Calculated properties

* HfZr₂VN₄ (space group Cmmm): GGA-PBEsol ρ 8.816 g/cm^3, average nearest-neighbor distance 2.218 Å, a-axis length 6.256 Å, b-axis lattice constant 8.895 Å, lattice parameter c 3.168 Å, average distance from Hf to its 6 nearest neighbors 2.238 Å
* LiAgH₂F₄ (space group P2/m): GGA-PBEsol ρ 3.818 g/cm^3, average nearest-neighbor distance 1.406 Å, average distance from Ag to its 6 nearest neighbors 2.432 Å, average distance from Li to its 6 nearest neighbors 2.052 Å
* Pd₂SiGe (space group P2₁): GGA-PBE ρ 8.269 g/cm^3, average nearest-neighbor distance 2.503 Å, a-axis length 4.967 Å, b-axis lattice constant 4.731 Å, lattice parameter c 5.390 Å, conventional unit cell angle β 96.29 deg
* Al4As3P (space group P-43m): GGA-PBE ρ 3.306 g/cm^3, average nearest-neighbor distance 2.434 Å, a-axis length 5.674 Å, average distance from P to its 4 nearest neighbors 2.411 Å, average distance from As to its 4 nearest neighbors 2.472 Å